| Compound | System | Functional | Remark | Result |
|---|---|---|---|---|
| tetragonal (P42/nmc) ZrO2 with Gd on 12.5% of the cation sites and compensating vacancies on 3.12% of the O sites | clamped to the polar phase's (001) plane at -2% biaxial strain, in its own lowest orientation, one quasi-random Zr28Gd4O62 cell | r²SCAN+rVV10 | - | average transverse effective charge Z*T of Gd 4.07 e; average transverse effective charge Z*T of Zr 5.40 e; average transverse effective charge Z*T of O -2.70 e |
| HfO2:Gd (Pca2₁, 12.5% cation-site substitution, 3.12% of O sites vacant for charge balance) | film orientation (111), -2% biaxial strain, Hf28Gd4O62 simulation cell, one quasi-random structure | r²SCAN+rVV10 | - | average transverse effective charge Z*T of Gd 4.00 e; average transverse effective charge Z*T of Hf 5.14 e; average transverse effective charge Z*T of O -2.58 e |
| tetragonal (P42/nmc) HfO2 with Gd on 6.25% of the cation sites and compensating vacancies on 1.56% of the O sites | clamped to the polar phase's (001) plane at +2% biaxial strain, in its own lowest orientation, one quasi-random Hf30Gd2O63 cell | r²SCAN+rVV10 | the tetragonal cell is distorted, and is tetragonal only on average | average transverse effective charge Z*T of Gd 3.99 e; average transverse effective charge Z*T of Hf 5.14 e; average transverse effective charge Z*T of O -2.57 e |
| Gd-doped m-ZrO2 (P21/c), 6.25 cat% Gd, with 1.56% compensating O vacancies | polar-phase (111) in-plane lattice, ε∥ = +3%, this phase in its lowest-energy epitaxial orientation, single quasirandom Zr30Gd2O63 supercell | r²SCAN+rVV10 | - | average transverse effective charge Z*T of Gd 3.98 e; average transverse effective charge Z*T of Zr 5.28 e; average transverse effective charge Z*T of O -2.64 e |